Computed values

According to DFT-HSE06, N_{O}–Nb_{Hf} in monoclinic hafnium(IV) oxide (charge +1, spin 1/2, on the O site with 3 Hf at a mean 2.08 Å, about C1 symmetry, nucleus: Hf with 6 O at 2.02 to 2.25 Å and 1 N at 2.23 Å, 2.23 Å from the atom with the most spin) (remark: hardly checked against measurements for such a metal; this charge is never the stable one; the isotropic part lacks core polarization) has a principal component of A(¹⁷⁷Hf) with the smallest absolute value of -14.7 MHz, a ¹⁷⁷Hf A-tensor eigenvalue of intermediate magnitude of -15.0 MHz and a ¹⁷⁷Hf A-tensor eigenvalue of largest magnitude of -16.5 MHz.